monoclinic gallium(III) sulfide [#9]
functional: AMSET without the carriers' screening of phonons (r²SCAN's bands fitted to HSE06's, with spin-orbit coupling)
ratio of POP to total scattering rate for electrons in the pristine crystal at T = 900 K: 94 %
AMSET peak σS² along the most favourable axis divided by σS² along the least favourable axis at equal n-type doping and 900 K: 2.2
AMSET power factor at 900 K and optimal electron doping along the most favourable axis: 4.7 μW/(cm K²)
electrical conductivity at an electron concentration of 10¹⁹ cm⁻³ and 900 K (AMSET): 28 S/cm
AMSET carrier mobility at an n-type doping level of 10¹⁹ cm⁻³ and T = 900 K: 18 cm²/Vs

V5Te8 [C2/m], (20-1) surface
functional: r2SCAN meta-GGA
workfunction: 4.51 eV

Sr2Ni(SeO3)3 [P-1]
functional: r²SCAN+U
phonon mean free path at 50% cumulative lattice thermal conductivity at 300 K (BTE, r2SCAN+U): 16.0 nm
r2SCAN+U BTE 4ph share of heat-carrying phonon scattering at T = 300 K: 17.1 %

(1 1 1)-oriented YAu surface [#63]
functional: r2SCAN meta-GGA
workfunction: 3.38 eV